Computed values

According to r²SCAN ΔSCF on r²SCAN+rVV10 geometries, an N atom (in C4H12N2Sn; bonded to 2 C and Sn) of reacted Sn(NMe2)4 (split into C4H12N2Sn (on Al and N), C2H6N (on Al and N) and C2H6N (on Al)) on pristine AlN(10-10) (0.59 nm⁻² coverage) (remark: not checked against measurements; other products may be lower) has a ΔEB(N 1s) vs. gas-phase Sn[N(CH3)2]4 (N bonded to 2 C and Sn) of -1.36 eV, an initial-state N 1s binding-energy shift vs. N bound to 2 C and Sn in gas-phase TDMASn of -0.37 eV and a final-state (screening) part of the N 1s shift relative to N bonded to 2 C and Sn in gaseous Sn(NMe2)4 of -0.99 eV.
At the r²SCAN+rVV10 level, a gain peak (mostly the O-H stretch of hydrogen-bonded OH bonded to Si) in the infrared difference spectrum (after less before, reacting groups only, field normal to the surface, 20 cm-1 line width) of the step O-MoCl4* + N2H4 → O-MoCl3(NHNH2)* + HCl (earlier: MoCl5 binds at O-H and loses Cl as HCl) on (101) surface of α-cristobalite SiO2 with 4.9 Q³ silanols/nm² (computational cell 1.6 nm² in area) (remark: not checked against measurements; the product may have lower forms) shows a gain in integrated IR intensity per cell, taken as that of one line of matching height of 270 km/mol.
According to r2SCAN meta-GGA, an O atom (bonded to 4 In; 2.84 Å from the defect) at an O vacancy holding one H (charge +1; as H on metal; the missing O was bonded to 2 In and 2 Zn; nearest metals Zn at 1.9 Å, In at 2.1 Å, Zn at 2.6 Å, In at 3.0 Å and In at 3.6 Å) in In-Zn-O in the amorphous phase (In:Zn at. ratio 1:1) (remark: not checked against measurements; a learned potential made the glass; without the cell's charged background, about 0.2 eV higher per unit of positive charge; with the core hole its sign may differ) has an O 1s binding energy shift in the initial-state approximation, relative to the O mean in the pristine film of 0.36 eV and an O 1s BE shift (initial state only, same atom, defective minus pristine) of 0.05 eV.
According to PBEsol ΔSCF on r²SCAN+rVV10 geometries, a surface Rh atom (bonded to 9 Rh, and to 2 C of the adsorbate; 0.2 Å above the adsorbate-free surface's top heavy atom) beside reacted Cr(CO)6 (split into C4CrO4 (on Rh) and 2 × CO (on Rh)) on Rh(111) (clean surface) (1.01 nm⁻² coverage) (remark: its lab check passed, but had no case like this; other products may be lower) has a Rh 3d5/2 binding energy (referenced to the Fermi level, calibrated to one measured line) of 306.87 eV and an EB(Rh 3d5/2) − EB(substrate Rh 3d5/2) of -0.35 eV.
At the r²SCAN ΔSCF on HSE06+D3(BJ) geometries level, an O atom (bonded to 3 Hf at 1.98 to 2.20 Å; 2.4 Å from the defect's centre; 2.6 Å into the amorphous HfO2 from the interface) at an O dangling bond (backed by three Hf) (charge -1; 1.6 Å into the amorphous HfO2 from the interface) in a stack of single-layer WS2 with an amorphous HfO2 overlayer (remark: atoms' shifts narrowly missed their lab check; one small model of the interface) shows an O 1s binding energy shift with respect to the same atom without the defect of -0.20 eV.
According to r2SCAN meta-GGA, an O atom (bonded to 2 In and 2 Zn; 3.87 Å from the defect) at interstitial H (charge +1; as a hydroxyl; nearest metals Zn at 2.4 Å, Zn at 2.6 Å, Zn at 2.8 Å, Ga at 2.9 Å and In at 3.0 Å) in amorphous 1:1:2 indium-gallium-zinc oxide (remark: not checked against measurements; a learned potential made the glass; includes a lasting rearrangement of the glass; without the cell's charged background, about 0.2 eV higher per unit of positive charge; with the core hole its sign may differ) has an O 1s binding energy shift in the initial-state approximation, relative to the O mean in the pristine film of -0.30 eV and an O 1s BE shift (initial state only, same atom, defective minus pristine) of 0.35 eV.
At the optB88-vdW//rev-vdW-DF2 level, the reaction 2 MoH2Cp2(g) + (CH3)3CNH2(g) → Mo2N(s) + 61/14 CpH(g) + 31/14 CH4(g) (remark: this method missed its lab check, putting depositions too far uphill) shows a reaction energy without zero-point or thermal corrections of -0.49 eV, a ΔG_rxn (200 °C, each gas at 1 bar) of -3.33 eV, a ΔG_rxn (300 °C, each gas at 1 bar) of -3.91 eV and a ΔG_rxn (400 °C, each gas at 1 bar) of -4.46 eV.
According to B2GP-PLYP-D3(BJ)//ωB97X-D3(BJ), the gas-phase dissociative ionization e⁻ + AsMe2(tBu) → AsMe2 + tBu⁺ + 2 e⁻ (remark: not checked against measurements) has a thermodynamic threshold energy at 0 K of 9.14 eV.
At the r²SCAN+rVV10 level, a surface Ir atom (bonded to H and 9 Ir; 1.2 Å below the adsorbate-free surface's top heavy atom) beside intact adsorbed SiH2(NMe2)2 on Ir(111), with a quarter layer of O in fcc hollows (2×2) (coverage 0.98 per nm²) (remark: at best metastable, as a reacted form is lower) shows an internuclear distance of the iridium-hydrogen bond of 1.67 Å, a d_min(Ir–Ir) of 2.71 Å and a longest Ir–Ir bond length of 2.74 Å.
At the r²SCAN+rVV10 level, the reaction O-H* + GaMe3 → O-GaMe2* + CH4 (first ligand exchange) on hydroxylated HfO2(-111) (monoclinic) with 2.3 terminal OH, 2.3 bridging OH and 2.3 H2O per square nanometre (slab model with a 1.31 nm² lateral cell) (remark: this method missed its lab check on barriers; other bonds change too) shows an Ea (relative to the adsorbed state) of 0.72 eV and an overall barrier height, largest energy difference between any state and a later, higher one, counting desorption of 0.72 eV.
According to harmonic transition-state theory on rev-vdW-DF2, the reaction Al(Me-amd)Cl2* → AlCl2* + Me-amd* on Al/Cu-terminated η2-CuAl(001) (axes b < c < a) (Me-amd: N,N'-dimethylacetamidinate) (remark: this method missed its lab check on barriers) has a log10 of the forward rate coefficient in s⁻¹ at 200 °C of 11.1, a log10 of the forward rate coefficient in s⁻¹ at 300 °C of 11.5, a log10 of the forward rate coefficient in s⁻¹ at 400 °C of 11.7, a log10 of the reverse reaction rate per site in s⁻¹ at unit coverages and 300 °C of 10.7 and a common logarithm of the reaction probability per molecule striking the surface from the gas at 300 °C of 0.0.
According to PBEsol on rescaled r²SCAN geometries, interstitial B in TaN in P-62m (another low site, B takes a site of N and pushes that atom out, B next to 1 N, host N displaced off the lattice sites, 0.29 Å from the nearest ideal N site) (remark: not checked against measurements) has a ΔE vs. r2SCAN ground-state site (B coordinated by 1 N, off-site host N), excl. ZPE of -0.01 eV.
According to DFT (PBEsol), an extra C atom at an interstitial site in a stack of amorphous HfO2 between TiN(001) electrodes (defect density = 8.6×10¹³ cm⁻², located in the electrode's outer plane at interface 1) (remark: one site in one model; only its sign was checked against measurements) has a shift of the metal/oxide barrier for electrons (positive toward higher effective work function) of 0.15 eV.
At the rev-vdW-DF2 level, Hf(NH3)Br2* dissociation to Hf(NH3)Br* + Br* on the HfN(100) surface exposing both Hf and N (remark: this method missed its lab check; the top lies below the separated reactants or products) shows an ETS − EIS, with the adsorbed reactant as initial state of 0.70 eV.
According to r2SCAN meta-GGA, a Zn atom (bonded to 4 O; 3.95 Å from the defect) at an O vacancy holding two H (charge 0; as two H on metals; the missing O was bonded to 3 In and 1 Zn; nearest metals In at 1.7 Å, Zn at 2.3 Å, In at 2.4 Å, In at 2.7 Å and In at 3.6 Å) in In-Zn-O in the amorphous phase (In:Zn at. ratio 1:3) (remark: such values missed their lab check; a learned potential made the glass) has a zinc-67 quadrupolar coupling C_Q of 19.4 MHz and a η (EFG) of 0.38.
At the transition-state theory on r²SCAN+rVV10 level, the reaction SiCl3* → SiCl2* + Cl* (decomposition of an adsorbed fragment; the group's Cl moves to a surface Ge atom that is two bonds from its site, and its Si atom bonds to a surface Ge atom that is two bonds from its site) at the two atoms of one dimer (Ge-SiCl3 and Ge-Cl) on otherwise uncovered germanium (001) surface with 2×1 periodicity (slab model with a 2.56 nm² lateral cell) (remark: this method missed its lab check on barriers; a state with two lone dangling bonds may have a lower, spin-polarized form; the saddle may be that of another motion) shows a lg(k/s⁻¹) at 300 °C of 2.6, a lg(k/s⁻¹) at 400 °C of 4.1 and a lg(k/s⁻¹) at 500 °C of 5.3.